Simulation summary

Q: What does GW (G0W0 from PBE) give for Cs2AuCuO2 (C2/m, #12)?
A: The theoretical band gap Eg is 1.85 eV.

Task: estimate the GLLB-SC result for Ge3SiO8 (Immm).
Answer: theoretical band gap Eg 4.34 eV